Calculated properties

PET-OMat-S (machine-learned potential) gives monoclinic In$_{2}$Na$_{6}$As$_{3}$P [No. 8] a V/N of 26.9 Å³ per atom.
PET-MAD-S 1.6+D3(BJ) (machine-learned potential) predicts that rhombohedral LaHF$_{2}$ [No. 160] (remark: doubtful: it relaxed to a cell whose proportions differ from the given one's by over 8%) has a V/N of 12.3 Å³ per atom.